| compound | system | functional | remark | Si 2p3/2 XPS peak position on a binding-energy scale zeroed at the adsorbate-free surface's vacuum level and calibrated with one measured line [eV] | Si 2p3/2 BE shift from the substrate signal [eV] |
|---|---|---|---|---|---|
| bare (100)-oriented silicon surface with asymmetric dimers in a primitive (2×2) pattern | surface Si atom (bonded to 3 Si, and to Hf of the adsorbate; 0.3 Å below the adsorbate-free surface's top heavy atom) beside the adsorbed product of the step Hf(NEtMe)4 → Hf(NEtMe)3* + NEtMe*, adsorbate coverage of 0.85 per nm² | HSE06 ΔSCF on r²SCAN+rVV10 geometries | its lab check passed, but had no case like this; the product may have lower forms | 104.10 | -0.19 |
| dehydrated amorphous SiO2 with strained, exposed Si sites and 1.4 free OH/nm² | surface Si atom (bonded to 4 O, and to O of the adsorbate; 1.5 Å below the adsorbate-free surface's top heavy atom) beside intact adsorbed BuPO3H2, adsorbate coverage of 0.69 per nm² | HSE06 ΔSCF on r²SCAN+rVV10 geometries | its lab check passed, but had no case like this; one small patch, and a learned potential made the glass; the surface is metastable, as it has a lower form; at best metastable, as a reacted form is lower | 109.69 | 0.84 |